Simulation summary

Calculations on a freestanding sheet of CdMnCl<sub>4</sub> (cadmium manganese chloride) (-1% uniaxial strain in its plane, at right angles to a shortest lattice vector) with DFT-PBE yield a maximum local spin moment of 4.458 μ_B, an E(ε) − E(0) of 0.329 meV per atom and a uniaxial membrane stress (negative in compression) of -0.266 N/m.

With PET-MAD-S 1.6 (machine-learned potential), we obtain for Mg2TlCd (F-43m) an enthalpy of formation of 0.1 eV atom⁻¹.